Computed values

We ran DFT (r2SCAN) on an In atom (bonded to 6 O at 2.07 to 2.30 Å) in am-In2O3 (quenched, defect-free, sample ID 3) (remark: such values missed their lab check, which had only other elements; a learned potential made the glass) and found that its ¹¹⁵In nuclear quadrupole coupling constant (C_Q) is -131 MHz and its EFG asymmetry parameter η is 0.60.
We ran r²SCAN+rVV10 on the reaction CoCp(CO)2 → Co(C5H5)(CO)* + CO* (CoCp(CO)2 = dicarbonyl(cyclopentadienyl)cobalt) at a full inhibitor layer of butanethiol (bound by BuSH → C4H9S* + ½ H2; 5.7 per nm²), less one molecule per cell, on bare Ru(0001) (1.57 nm² cell) (remark: not checked against measurements; the inhibitors move aside, over an unknown barrier) and found that its energy change of reaction from isolated reactants to adsorbed products is -1.97 eV.